{"compound": "gaseous SiF3Cl", "system": "name: chlorotrifluorosilane", "method": "binary-encounter-Bethe (BEB) theory on Hartree-Fock orbitals with an ωB97M-V threshold", "remark": "not checked against measurements", "total electron-impact ionization cross section at 200 eV [Å²]": 6.54, "total electron-impact ionization cross section at 500 eV [Å²]": 4.18, "total electron-impact ionization cross section at 1000 eV [Å²]": 2.63}
{"compound": "gaseous AlF(OH)2", "system": "name: fluorodihydroxoaluminium", "method": "binary-encounter-Bethe (BEB) theory on Hartree-Fock orbitals with an ωB97M-V threshold", "remark": "not checked against measurements", "total electron-impact ionization cross section at 200 eV [Å²]": 5.75, "total electron-impact ionization cross section at 500 eV [Å²]": 3.65, "total electron-impact ionization cross section at 1000 eV [Å²]": 2.28}
{"compound": "gaseous CF3OCH3", "system": "name: methyl trifluoromethyl ether", "method": "binary-encounter-Bethe (BEB) theory on Hartree-Fock orbitals with an ωB97M-V threshold", "remark": "not checked against measurements", "total electron-impact ionization cross section at 200 eV [Å²]": 7.23, "total electron-impact ionization cross section at 500 eV [Å²]": 4.75, "total electron-impact ionization cross section at 1000 eV [Å²]": 3.02}
{"compound": "gaseous C2H6", "system": "name: ethane", "method": "binary-encounter-Bethe (BEB) theory on Hartree-Fock orbitals with an ωB97M-V threshold", "remark": "not checked against measurements", "total electron-impact ionization cross section at 200 eV [Å²]": 4.68, "total electron-impact ionization cross section at 500 eV [Å²]": 2.72, "total electron-impact ionization cross section at 1000 eV [Å²]": 1.64}
{"compound": "gaseous BeCl2", "system": "name: beryllium dichloride", "method": "binary-encounter-Bethe (BEB) theory on Hartree-Fock orbitals with an ωB97M-V threshold", "remark": "not checked against measurements", "total electron-impact ionization cross section at 200 eV [Å²]": 5.73, "total electron-impact ionization cross section at 500 eV [Å²]": 3.27, "total electron-impact ionization cross section at 1000 eV [Å²]": 1.96}
{"compound": "gaseous OF", "system": "name: oxygen monofluoride", "method": "binary-encounter-Bethe (BEB) theory on Hartree-Fock orbitals with an ωB97M-V threshold", "remark": "not checked against measurements", "total electron-impact ionization cross section at 200 eV [Å²]": 2.27, "total electron-impact ionization cross section at 500 eV [Å²]": 1.53, "total electron-impact ionization cross section at 1000 eV [Å²]": 0.985}
{"compound": "gaseous BrF2", "system": "name: bromine difluoride", "method": "binary-encounter-Bethe (BEB) theory on Hartree-Fock orbitals with an ωB97M-V threshold", "remark": "not checked against measurements", "total electron-impact ionization cross section at 200 eV [Å²]": 4.56, "total electron-impact ionization cross section at 500 eV [Å²]": 2.92, "total electron-impact ionization cross section at 1000 eV [Å²]": 1.83}
{"compound": "gaseous BOBr", "system": "name: bromooxoboron", "method": "binary-encounter-Bethe (BEB) theory on Hartree-Fock orbitals with an ωB97M-V threshold", "remark": "not checked against measurements", "total electron-impact ionization cross section at 200 eV [Å²]": 4.90, "total electron-impact ionization cross section at 500 eV [Å²]": 2.91, "total electron-impact ionization cross section at 1000 eV [Å²]": 1.77}
{"compound": "gaseous GaHF2", "system": "name: difluorohydridogallium", "method": "binary-encounter-Bethe (BEB) theory on Hartree-Fock orbitals with an ωB97M-V threshold", "remark": "not checked against measurements", "total electron-impact ionization cross section at 200 eV [Å²]": 4.51, "total electron-impact ionization cross section at 500 eV [Å²]": 3.12, "total electron-impact ionization cross section at 1000 eV [Å²]": 2.05}
{"compound": "gaseous PtF5", "system": "name: platinum pentafluoride", "method": "binary-encounter-Bethe (BEB) theory on Hartree-Fock orbitals with an ωB97M-V threshold", "remark": "not checked against measurements; its ionization threshold is unsure; Hartree-Fock's electronic state may differ from DFT's", "total electron-impact ionization cross section at 200 eV [Å²]": 8.03, "total electron-impact ionization cross section at 500 eV [Å²]": 5.48, "total electron-impact ionization cross section at 1000 eV [Å²]": 3.54}
{"compound": "gaseous C2F5Cl", "system": "name: chloropentafluoroethane", "method": "binary-encounter-Bethe (BEB) theory on Hartree-Fock orbitals with an ωB97M-V threshold", "remark": "not checked against measurements", "total electron-impact ionization cross section at 200 eV [Å²]": 8.98, "total electron-impact ionization cross section at 500 eV [Å²]": 5.92, "total electron-impact ionization cross section at 1000 eV [Å²]": 3.77}
{"compound": "gaseous C2F5COF", "system": "name: pentafluoropropionyl fluoride", "method": "binary-encounter-Bethe (BEB) theory on Hartree-Fock orbitals with an ωB97M-V threshold", "remark": "not checked against measurements", "total electron-impact ionization cross section at 200 eV [Å²]": 9.70, "total electron-impact ionization cross section at 500 eV [Å²]": 6.59, "total electron-impact ionization cross section at 1000 eV [Å²]": 4.25}
{"compound": "gaseous SiH3(CF3)", "system": "name: (trifluoromethyl)silane", "method": "binary-encounter-Bethe (BEB) theory on Hartree-Fock orbitals with an ωB97M-V threshold", "remark": "not checked against measurements", "total electron-impact ionization cross section at 200 eV [Å²]": 6.86, "total electron-impact ionization cross section at 500 eV [Å²]": 4.36, "total electron-impact ionization cross section at 1000 eV [Å²]": 2.74}
{"compound": "gaseous CH2FCH2F", "system": "name: 1,2-difluoroethane", "method": "binary-encounter-Bethe (BEB) theory on Hartree-Fock orbitals with an ωB97M-V threshold", "remark": "not checked against measurements", "total electron-impact ionization cross section at 200 eV [Å²]": 5.75, "total electron-impact ionization cross section at 500 eV [Å²]": 3.68, "total electron-impact ionization cross section at 1000 eV [Å²]": 2.31}
{"compound": "gaseous TeO2F2", "system": "name: difluorodioxotellurium", "method": "binary-encounter-Bethe (BEB) theory on Hartree-Fock orbitals with an ωB97M-V threshold", "remark": "not checked against measurements", "total electron-impact ionization cross section at 200 eV [Å²]": 6.58, "total electron-impact ionization cross section at 500 eV [Å²]": 4.27, "total electron-impact ionization cross section at 1000 eV [Å²]": 2.69}
{"compound": "gaseous BH(OH)2", "system": "name: dihydroxyborane", "method": "binary-encounter-Bethe (BEB) theory on Hartree-Fock orbitals with an ωB97M-V threshold", "remark": "not checked against measurements", "total electron-impact ionization cross section at 200 eV [Å²]": 4.70, "total electron-impact ionization cross section at 500 eV [Å²]": 2.91, "total electron-impact ionization cross section at 1000 eV [Å²]": 1.80}
{"compound": "gaseous BH2(CF3)", "system": "name: (trifluoromethyl)borane", "method": "binary-encounter-Bethe (BEB) theory on Hartree-Fock orbitals with an ωB97M-V threshold", "remark": "not checked against measurements", "total electron-impact ionization cross section at 200 eV [Å²]": 5.86, "total electron-impact ionization cross section at 500 eV [Å²]": 3.83, "total electron-impact ionization cross section at 1000 eV [Å²]": 2.43}
{"compound": "gaseous XeF2", "system": "name: xenon difluoride", "method": "binary-encounter-Bethe (BEB) theory on Hartree-Fock orbitals with an ωB97M-V threshold", "remark": "not checked against measurements", "total electron-impact ionization cross section at 200 eV [Å²]": 5.26, "total electron-impact ionization cross section at 500 eV [Å²]": 3.31, "total electron-impact ionization cross section at 1000 eV [Å²]": 2.07}
{"compound": "gaseous YF3", "system": "name: yttrium trifluoride", "method": "binary-encounter-Bethe (BEB) theory on Hartree-Fock orbitals with an ωB97M-V threshold", "remark": "not checked against measurements; Hartree-Fock's electronic state may differ from DFT's", "total electron-impact ionization cross section at 200 eV [Å²]": 6.06, "total electron-impact ionization cross section at 500 eV [Å²]": 4.01, "total electron-impact ionization cross section at 1000 eV [Å²]": 2.55}
{"compound": "gaseous BrF3", "system": "name: bromine trifluoride", "method": "binary-encounter-Bethe (BEB) theory on Hartree-Fock orbitals with an ωB97M-V threshold", "remark": "not checked against measurements", "total electron-impact ionization cross section at 200 eV [Å²]": 5.47, "total electron-impact ionization cross section at 500 eV [Å²]": 3.59, "total electron-impact ionization cross section at 1000 eV [Å²]": 2.28}
{"compound": "gaseous MoF5(OH)", "system": "name: pentafluoro(hydroxo)molybdenum", "method": "binary-encounter-Bethe (BEB) theory on Hartree-Fock orbitals with an ωB97M-V threshold", "remark": "not checked against measurements; Hartree-Fock's electronic state may differ from DFT's", "total electron-impact ionization cross section at 200 eV [Å²]": 8.74, "total electron-impact ionization cross section at 500 eV [Å²]": 5.93, "total electron-impact ionization cross section at 1000 eV [Å²]": 3.82}
{"compound": "gaseous NF2", "system": "name: nitrogen difluoride", "method": "binary-encounter-Bethe (BEB) theory on Hartree-Fock orbitals with an ωB97M-V threshold", "remark": "not checked against measurements", "total electron-impact ionization cross section at 200 eV [Å²]": 3.26, "total electron-impact ionization cross section at 500 eV [Å²]": 2.20, "total electron-impact ionization cross section at 1000 eV [Å²]": 1.42}
{"compound": "gaseous CO", "system": "name: carbon monoxide", "method": "binary-encounter-Bethe (BEB) theory on Hartree-Fock orbitals with an ωB97M-V threshold", "remark": "not checked against measurements", "total electron-impact ionization cross section at 200 eV [Å²]": 2.28, "total electron-impact ionization cross section at 500 eV [Å²]": 1.44, "total electron-impact ionization cross section at 1000 eV [Å²]": 0.897}
{"compound": "gaseous MgF2", "system": "name: magnesium difluoride", "method": "binary-encounter-Bethe (BEB) theory on Hartree-Fock orbitals with an ωB97M-V threshold", "remark": "not checked against measurements; its ionization threshold is unsure; may be too high, from the shift of the highest orbital", "total electron-impact ionization cross section at 200 eV [Å²]": 4.11, "total electron-impact ionization cross section at 500 eV [Å²]": 2.65, "total electron-impact ionization cross section at 1000 eV [Å²]": 1.67}
{"compound": "gaseous B(OH)3", "system": "name: trihydroxyborane", "method": "binary-encounter-Bethe (BEB) theory on Hartree-Fock orbitals with an ωB97M-V threshold", "remark": "not checked against measurements", "total electron-impact ionization cross section at 200 eV [Å²]": 5.84, "total electron-impact ionization cross section at 500 eV [Å²]": 3.68, "total electron-impact ionization cross section at 1000 eV [Å²]": 2.30}
{"compound": "gaseous CH2FO", "system": "name: fluoromethoxy radical", "method": "binary-encounter-Bethe (BEB) theory on Hartree-Fock orbitals with an ωB97M-V threshold", "remark": "not checked against measurements", "total electron-impact ionization cross section at 200 eV [Å²]": 3.99, "total electron-impact ionization cross section at 500 eV [Å²]": 2.58, "total electron-impact ionization cross section at 1000 eV [Å²]": 1.63}
{"compound": "gaseous TaHF4", "system": "name: tetrafluorohydridotantalum", "method": "binary-encounter-Bethe (BEB) theory on Hartree-Fock orbitals with an ωB97M-V threshold", "remark": "not checked against measurements; Hartree-Fock's electronic state may differ from DFT's", "total electron-impact ionization cross section at 200 eV [Å²]": 6.77, "total electron-impact ionization cross section at 500 eV [Å²]": 4.53, "total electron-impact ionization cross section at 1000 eV [Å²]": 2.90}
{"compound": "gaseous CF3CN", "system": "name: trifluoroacetonitrile", "method": "binary-encounter-Bethe (BEB) theory on Hartree-Fock orbitals with an ωB97M-V threshold", "remark": "not checked against measurements", "total electron-impact ionization cross section at 200 eV [Å²]": 6.10, "total electron-impact ionization cross section at 500 eV [Å²]": 4.03, "total electron-impact ionization cross section at 1000 eV [Å²]": 2.57}
{"compound": "gaseous C2N2", "system": "name: cyanogen", "method": "binary-encounter-Bethe (BEB) theory on Hartree-Fock orbitals with an ωB97M-V threshold", "remark": "not checked against measurements", "total electron-impact ionization cross section at 200 eV [Å²]": 4.60, "total electron-impact ionization cross section at 500 eV [Å²]": 2.82, "total electron-impact ionization cross section at 1000 eV [Å²]": 1.74}
{"compound": "gaseous AsOF2", "system": "name: difluorooxoarsenic", "method": "binary-encounter-Bethe (BEB) theory on Hartree-Fock orbitals with an ωB97M-V threshold", "remark": "not checked against measurements; its ionization threshold is unsure", "total electron-impact ionization cross section at 200 eV [Å²]": 5.10, "total electron-impact ionization cross section at 500 eV [Å²]": 3.31, "total electron-impact ionization cross section at 1000 eV [Å²]": 2.09}
{"compound": "gaseous SO2F2", "system": "name: sulfuryl fluoride", "method": "binary-encounter-Bethe (BEB) theory on Hartree-Fock orbitals with an ωB97M-V threshold", "remark": "not checked against measurements", "total electron-impact ionization cross section at 200 eV [Å²]": 5.70, "total electron-impact ionization cross section at 500 eV [Å²]": 3.78, "total electron-impact ionization cross section at 1000 eV [Å²]": 2.41}
{"compound": "gaseous SeO2F2", "system": "name: difluorodioxoselenium", "method": "binary-encounter-Bethe (BEB) theory on Hartree-Fock orbitals with an ωB97M-V threshold", "remark": "not checked against measurements", "total electron-impact ionization cross section at 200 eV [Å²]": 6.08, "total electron-impact ionization cross section at 500 eV [Å²]": 3.99, "total electron-impact ionization cross section at 1000 eV [Å²]": 2.53}